Simulation summary

Within rev-vdW-DF2, an ordered monolayer of the alcohol C10H5F17O (R-OH → RO* + ½ H2, R = 1H,1H,2H,2H-perfluorodecyl) on clean Au(111) single-crystal surface (molecules packed at 2.75 per nm², 1 to a cell) (remark: this kind of calculation missed its lab check; such tilts were far too large; without the herringbone reconstruction) is found to have a tilt angle of the tails relative to the surface normal of 48 degrees.
Within rev-vdW-DF2, an ordered monolayer of the carboxylic acid C7H5F9O2 (R-COOH → RCOO* + ½ H2, R = 1H,1H,2H,2H-perfluorohexyl) on clean Rh(111) single-crystal surface (molecules packed at 2.68 per nm², 1 to a cell) (remark: this kind of calculation missed its lab check; such tilts were far too large) is found to have a tilt angle of the tails relative to the surface normal of 58 degrees.